{"compound": "orthorhombic MgGeN2", "system": "(010)-oriented surface, 6.6 Å thick", "method": "GGA-PBE", "remark": "doubtful: it includes the strain energy of another functional's geometry", "surface formation energy [J m⁻²]": 1.7}
{"compound": "InGaSb2", "space_group": "P3m1", "system": "neutral Ga interstitial, 36-atom cell, from the pure elements", "method": "GGA-PBEsol", "remark": "doubtful", "E_f [eV]": 0.8}
{"compound": "MgP2TiS6", "space_group": "C2", "system": "sheet, 2 layers", "method": "r2SCAN meta-GGA", "remark": "not the ground state", "maximum local spin moment [Bohr magnetons]": 1.270}
{"compound": "Pb3SnSeTe3", "space_group": "P4/mmm", "system": "Sb substituting for Pb (next to 1 Se and 5 Te), 1 in 12", "method": "PET-MAD-S 1.6 (machine-learned potential)", "substitution energy [eV]": 1.3}
{"compound": "CoPdGe (cobalt palladium germanide)", "space_group": "P4/nmm", "system": "(100)-oriented surface, 3.6 Å thick", "method": "r2SCAN meta-GGA", "near-Fermi-level density of states (DOS, window half-width ≈ 0.2 eV) [states/eV per atom]": 0.652, "spin polarisation near the Fermi level [%]": -31.82, "maximum local spin moment [Bohr magnetons]": 1.753}
{"compound": "Sc3In2AlN6", "space_group": "C2/m", "system": "(100) surface, 14.3 Å film", "method": "revPBE", "remark": "doubtful: it includes the strain energy of another functional's geometry", "surface formation energy [J m⁻²]": 1.7}
{"compound": "BiSb3S3Te3", "space_group": "Cm", "system": "two-dimensional (2D) nanosheet, 1 layer thick", "method": "rev-vdW-DF2", "ΔEf [eV atom⁻¹]": -0.2}
{"compound": "B6N3As2P", "space_group": "P31m", "system": "(10-10) surface, 8.9 Å film", "method": "GGA-PBEsol", "E_vac − E_CBM [eV]": 4.2}